DFT results

| Crystal | Symmetry | Theory | Specific surface energy [J/m2] |
|---|---|---|---|
| (01-11) SnTe2 surface | P-3m1 | DFT-r2SCAN | 0.20 |